Computed values

Crystal, Space group, Case, Functional, Calculated band gap [eV]
Ir2PtNiAl4, P4mm, "(110) face, slab thickness = 4.2 Å", PBEsol, 0.00
AgCo2NiF8, -, "film, in (010) orientation,, ~10 Å thick, indexed on the ordered crystal's axes, outermost F replaced by Cl", HSE06, 0.00
La2NiAgZn, P21/m, "(010) face, slab thickness = 4.5 Å", HISS+SOC, 0.00
RuCo4Al5, P4/mmm, -, PBEsol, 0.00
RbCaCl3, P4/mbm, -, LDA, 4.72
Pt2CuAl, Pmmm, -, LDA, 0.00
Hf6In2N, P-3m1, "(0001) face, slab thickness = 20.4 Å", HSE06, 0.00
LaAuAs, P63/mmc, "(11-20) surface, 8.8 Å film", N12, 0.00
BaSrPtO3, C2/m, "(100) surface, 6.5 Å film", HSE06, 1.98
InGaAl4Sb4As2, Cm, -, HSE06, 0.84
CaRh2Ge2, P4/nmm, -, HSE06, 0.00
HfZr2S6, R-3, "sheet, 2 layers", r2SCAN+D3(BJ), 1.49
Y5Sc4In4, I4/m, "(101) face, slab thickness = 8.8 Å", PBEsol, 0.00
ordered Sc2CS0.5Se0.5, P-6m2, "(11-20) face, slab thickness = 5.2 Å", PBEsol, 0.42
LaAuIn, Pnma, "(001) face, slab thickness = 12.3 Å", HSE06, 0.00
Ca5Zn4Ga, P4/mmm, "(101) face, slab thickness = 10.6 Å", HSE06, 0.00